Y3Mn8B6 (space group Fmmm) was studied in DFT-PBE, where its magnetization M equals 0.8 μB per atom. Within DFT (LDA), tetragonal ordered In₀.₅Ga₀.₅Se (space group I4cm) is found to have a volume of 24 A^3/atom.